{"compound": "ordered Ta0.5Nb0.5W", "space_group": "C2/m, monoclinic", "system": "ordered C2/m structure with 44% unlike-atom pairs", "method": "PBE", "volume [Å³/atom]": 17.0}